Simulation summary

Task: estimate the HSEsol result for Li3I2Br [Cmc21, no. 36].
Answer: calculated min. direct gap 5.37 eV, volumetric mass density 3.37 g/cc and energy above the convex hull of competing phases 5 meV/atom